Computed values

compound  space group  case  functional  remark  result
single H atom inserted into amorphous Ti₄₂Si₈N₅₀  -  individual cell, highest-lying saddle on the easiest path for long-range transport, Ti at 1.84, 2.00, 2.14 Å, zero-point vibrational energy omitted  r2SCAN meta-GGA  not checked against measurements; for H in metallic glasses such barriers are mostly above the measured ones; a learned potential made the glass  activation energy Q_p for permeation from gaseous H₂ on a per-atom basis 1.21 eV; activation energy for diffusion 1.99 eV
methylated a-SiO₂ (SiOCH model) with 2.8 Si-CH₃ and 1.4 OH per nm²  -  reaction [C8H17O3P]H* + Ru(EtCp)2 → [C8H17O3P]Ru(EtCp)* + EtCpH (Ru(EtCp)2 = bis(ethylcyclopentadienyl)ruthenium) at a full inhibitor layer of octylphosphonic acid (bound by OctPO3H2 + OH* → PC8H18O3* + H2O; 0.7 per nm²), surface cell area 1.45 nm², p = 10 Pa  transition-state theory on ωB97M-V//r²SCAN+rVV10  not checked against measurements; one patch of a glass that a learned potential made; the separated products may be too high; the slab may have a lower form; with estimated vibrations  Arrhenius activation energy for desorption of the gaseous product at 250 °C 1.55 eV; lg(k_des/s⁻¹) for gaseous product desorption, T = 250 °C 4.3
intact O₂ molecule in the interstitial space of amorphous In–Ga–Zn oxide (In/Ga/Zn = 5/1/6)  -  at a site beside a void where it rests at charge 0 as a triplet O2 molecule, with O bonded to Zn at 2.33 Å, and O bonded to In at 2.56 Å  HSE06 hybrid DFT  a learned potential made the glass; not checked against measurements, and a related check on crystals missed; one site in one model; includes a lasting rearrangement of the glass  (−1/0) charge transition level below the CBM 0.73 eV; (−2/−1) charge transition level below the CBM 0.27 eV
AlN(10-10) facet whose top Al atoms each carry one NH₂ and whose top N atoms each carry one H  -  etch step *Al + *NH2 + HF(g) + HF(g) → *Al-F + HF(g) + NH3(g) (HF turning NH2 into NH3, with a second HF as the proton's relay), lateral cell size: 0.93 nm²  HSE06-D3(BJ)//r²SCAN+rVV10  not checked against measurements; a higher saddle may lie on the way; the saddle covers only a later part of the step; the saddle covers only part of the step  backward barrier from the surface-bound products 0.06 eV
rhombohedral IGZO  R3m  point defect S_O, ordered configuration, O site (1 Ga, 3 Zn neighbors), charge state q = 0, n_def = 1 × 10²⁰ cm⁻³, T = 300 K, BTE-RTA  r²SCAN + T-matrix and Boltzmann transport  this method missed its lab check; the real, disordered material conducts heat much less well  50% accumulation frequency of the lattice thermal conductivity 1.5 THz; mean free path below which phonons carry 50% of the heat 260 nm
thermal ALD of NiSi2 on Si-terminated NiSi2(111) from NiCl2, then Si3H8  -  doses: 10 Pa for 2 s then 100 Pa for 10 s, with 5 s purges  a mean-field microkinetic model on r²SCAN+rVV10//rev-vdW-DF2 (worse than guessing on published processes)  this model missed its lab check; growth from the precursor alone may be false; some by-products' volatility is assumed; saturation is unsure, as dense layers rebuild the surface; self-limited growth, off the film's composition; the amount may depend on the film's assumed reach  net growth per cycle of nickel at a deposition temperature of 200 °C 3.0 atoms/nm²; net growth per cycle of silicon at a deposition temperature of 200 °C 2.1 atoms/nm²
atomic oxygen adsorbed on the silicon-terminated (10-12) surface of NbSi₂  -  weakest-bound O at 4.9 atoms/nm² (5/cell), most stable site, others still adsorbed  rev-vdW-DF2  -  largest atomic displacement in the host lattice caused by all the cell's oxygen atoms together 0.99 Å; host-lattice strain energy per cell due to all O atoms 2.24 eV
ferroelectric LiNbO3  R3c  Sn on Li's site  DD-RSH-CAM  a charge may not be stable  (+2/+3) charge transition level above the VBM 4.91 eV; (+2/+3) charge transition level below the CBM 1.38 eV; (+1/+2) charge transition level above the VBM 5.04 eV; (+1/+2) charge transition level below the CBM 1.25 eV